First-principles data

Formula & System & Theory & Remark & Closest approach of the molecule's H to any surface Mo atom [Å] & Increase in d(H-H) over its gas-phase value for the adsorbed molecule's most stretched H-H bond [%] & Total Bader charge of the adsorbed molecule [e] \\
\hline
bare (110) face of molybdenum & H2 adsorbed on a full inhibitor layer of 2,2,6,6-tetramethyl-3,5-heptanedione (enol) (bound by Hthd → C11H19O2* + ½ H2; 1.3 per nm²), 1.54 nm² supercell & r²SCAN+rVV10 & a bond of the adsorbed molecule is much longer than in the gas & 1.85 & 23 & -0.24 \\